First-principles data

Sr2GeO2Te2 [#12], at 6 GPa by DFT-HSE06 → maximum first-shell bond length around strontium 2.515 Å, volumetric change -9.541 %
Cu2RhF6 [R-3] by DFT-PBEsol → magnetization M 0.1 Bohr magnetons per atom
cesium telluride Cs2Te3 [#36], [100] axis strained uniaxially by +2% by AM05 → effective mass of electrons 0.45 mₑ
HfPd [Pmma] by WC → density of states within about 0.4 eV of the Fermi energy 0.887 states/eV per atom